First-principles data

## amorphous SiO2 surface with 1.4 free OH/nm², etch step (*O)3Si(OH) + HF(g) → (*O)3SiF + H2O(g) (HF replacing OH), surface Si with pre-reaction bonds to O of 1.62, 1.63, 1.65 and 1.66 Å, of which the 1.62 Å one breaks, lateral cell area 1.45 nm²
HSE06-D3(BJ)//r2SCAN+rVV10 with a CCSD(T) cluster correction results
remark: r2SCAN+rVV10 missed its lab check on barriers; one patch of a glass that a learned potential made; one site of one small amorphous model; the surface is metastable, as it has a lower form
activation barrier relative to the adsorbed reactants: 1.15 eV
E(TS) − E(separated reactants): 0.76 eV
activation energy of the reverse reaction starting from the adsorbed products: 1.18 eV

## otherwise H-covered Si(001)-(2×1) with SB steps (rebonded), reaction SiH3* + H* → SiH2* + H2(g) (elimination from an adsorbed fragment; the group's H leaves with the other site's H) at two neighbouring rebonded atoms at a step's foot (Si-SiH3 and Si-H), 4.73 nm² supercell
RPBE//r2SCAN+rVV10 results
remark: not checked against measurements
activation energy: 2.92 eV
reverse reaction barrier relative to the adsorbed product state: 1.86 eV

## a-Si3N4 surface bearing 4.3 NH2 groups and 4.3 NH groups per nm², reaction N-H* + Ru(EtCp)(NC4H4) → N-Ru(NC4H4)* + EtCpH (Ru(EtCp)(NC4H4) = (ethylcyclopentadienyl)(pyrrolyl)ruthenium), surface cell area 1.16 nm²
r2SCAN+rVV10 results
remark: this method missed its lab check on barriers; its edge-sharing tetrahedra may be unusually reactive; one patch of a glass that a learned potential made; the slab has a lower form
activation energy from the adsorbed state: 2.09 eV
apparent barrier (transition state vs. separated reactants): 1.14 eV